Calculated properties

Rh2CaGe2 in P4/nmm, no. 129, neutral calcium vacancy, 30-atom cell, chemical potentials of the pure elements; GGA-PBEsol; formation energy E_f 3.44 eV
Rh2Mn2Ba2As3P in C2, no. 5; GGA-PBEsol; ΔH_f -0.77 eV per atom
Bi2Ag2Ba in P4/nmm, no. 129, (100)-oriented surface, 4.9-Å-thick slab; optB88-vdW (remark: doubtful: it includes the strain energy of another functional's geometry); surface energy σ 0.58 J/m2
NbPd5Al in P4/mmm, Cu substituting for Pd (11-fold site), 1 in 20; r²SCAN; average DOS within approximately ±0.4 eV of the Fermi level 0.602 states/eV per atom
C15 Ir2Sc in Fd-3m, no. 227, yttrium on the scandium site, 1 of 8 replaced; GGA-PBEsol; substitutional energy -0.18 eV
Ag3AuY2 in P4mm, no. 99; GGA-PBEsol; average DOS within approximately ±0.2 eV of the Fermi level 0.395 states/eV per atom
GaTl2Cs3O6 in C2/m, no. 12; HSE; bulk elastic modulus 90 GPa
Rh3Co13 in P-6m2; r²SCAN; average DOS within approximately ±0.4 eV of the Fermi level 0.804 states/eV per atom; spin polarisation of the electronic states near the Fermi level -64.85 %; maximum spin magnetic moment on a single atom 2.058 μ_B
Ga2Nb3C in P4_132, no. 213, vanadium on the niobium site, 1 of 12 replaced; HSEsol; computed E_gap (HOMO-LUMO) 0.000 eV
Ti3IrRhIn3 in P3, Pt substituting for Rh, 1 in 6; HSE (remark: doubtful: it includes the strain energy of another functional's geometry); substitutional energy -0.09 eV
AlGa5P5As in P3m1, no. 156, neutral arsenic-on-gallium antisite defect (site 3 of 5), 48-atom cell, chemical potentials of the pure elements; HSE (remark: doubtful: it includes the strain energy of another functional's geometry); formation energy E_f 2.76 eV
MoTa2HfC4 in I-4m2, no. 119; PET-MAD-S 1.6 (machine-learned potential); ΔH_f -0.63 eV per atom
VSrBaO4 in Cmcm, no. 63; vdW-DF (remark: doubtful: it includes the strain energy of another functional's geometry); energy of mixing ΔE_mix (reference states: Sr2VO4 and Ba2VO4, both in space group I4/mmm) 15.35 meV/atom
Sr8RhAu2 in C2/m, (010) surface, 9.6 Å film; HSE; computed energy band gap 0.00 eV
Rh6SrGe3Si in P-6m2, no. 187, neutral silicon self-interstitial, 33 atoms/cell; GGA-PBEsol; average DOS within approximately ±0.4 eV of the Fermi level 0.377 states/eV per atom
ZnHg2Cd2Se5 in Cm, no. 8; PBEsol+D3 (remark: doubtful: it includes the strain energy of another functional's geometry); ΔH_f -0.38 eV per atom
TiSiC2 in P-4m2, (100) surface, 11.1 Å film; HSE; IP 4.80 eV
VOF in P41212, (001) surface, 7.6 Å film; HSE; computed energy band gap 2.14 eV
CrP2 in C2/m, no. 12, (100)-oriented surface, 17.6-Å-thick slab; HSE; average DOS within approximately ±0.2 eV of the Fermi level 0.174 states/eV per atom
Pt3RuLa2As4 in P-4m2, no. 115, neutral arsenic vacancy (site 2 of 3), 30-atom cell, chemical potentials of the pure elements; PET-OMat-S (machine-learned potential); formation energy E_f 0.51 eV
Al4NiCoIr2 in P4/mmm, no. 123, neutral aluminum-on-nickel antisite defect, 32 atoms/cell; GGA-PBEsol; average DOS within approximately ±0.4 eV of the Fermi level 0.424 states/eV per atom; spin polarisation of the electronic states near the Fermi level 2.90 %; total magnetic moment per cell 1.188 μ_B; maximum spin magnetic moment on a single atom 0.422 μ_B
Mo3WC4 in Pmn2_1, no. 31, (100)-oriented surface, 4.3-Å-thick slab; GGA-PBEsol; WF 4.37 eV
Tl2WCl4Br2 in C2/m, (110) surface, 11.4 Å film; r²SCAN; surface energy σ 0.08 J/m2
Ta2PtS4Se2 in C2/m, no. 12; rVV10; computed energy band gap 0.00 eV
Zn5CdSe4S2 in P31m, no. 157; MGGAC; directionally averaged hole effective mass (harmonic mean) 0.446 m0
SnCd4Ge3As8 in C2, no. 5; MS-PBEl; average volume per atom 26.5 Å^3/atom
β-Mn-type Al2Mo3C, copper on the molybdenum site, 1 of 12 replaced; MACE-MPA-0 (machine-learned potential); substitutional energy 0.88 eV
Ni3NbCa2As4 in C222, no. 21; WC; average DOS within approximately ±0.4 eV of the Fermi level 0.504 states/eV per atom
HfNi2Te3 in C2/m, (001) surface, 14.2 Å film; HSE (remark: doubtful: it includes the strain energy of another functional's geometry); surface energy σ 0.33 J/m2
H4NI in P4/nmm, sheet, 2 layers; r²SCAN+D3(BJ); cleaving energy 0.38 J/m2
RhPoAt in C2/m, no. 12, sheet, 3 ML; rVV10; IP 4.48 eV
Cd4MgS3Te2 in Cm, no. 8; r²SCAN; average electron effective mass 0.15 m0